a shorted capacitor of wurtzite Al0.67Sc0.33N (0001) between Ti-ended TiN(111) electrodes, 8 cation planes thick, ordered alloy with zigzag chains of the rarer cation, rock-salt TiN strained to fit the film, single domain, with Al in place of the metal of the electrode's first plane at its top interface, polarized toward the top interface by LDA on r²SCAN+rVV10 geometries (remark: the same calculation in HSE06 missed its lab check; the electrode is strained by up to 5.6%) → electron SBH at the interface on the tail side of the polarization vector 0.46 eV, EC − EF at the interface that the polarisation points towards 1.27 eV, hole barrier height for polarization directed away from the interface 2.38 eV, depth of the valence-band maximum below the electrode Fermi level (P toward the interface) 1.57 eV
orthorhombic (Pca2_1) ZrO2(111) ferroelectric capacitor with Ru(0001) electrodes at zero bias, 6 cation planes thick, hcp Ru strained to fit the film, abrupt single-domain model, polarization counted from cubic fluorite, with 1/2 N added for each outermost cation at its top interface, polarized toward the top interface by TASK on r²SCAN+rVV10 geometries (remark: the same calculation in HSE06 missed its lab check) → electron SBH at the interface on the tail side of the polarization vector 2.03 eV, EC − EF at the interface that the polarisation points towards 2.40 eV, hole barrier height for polarization directed away from the interface 3.08 eV, depth of the valence-band maximum below the electrode Fermi level (P toward the interface) 2.70 eV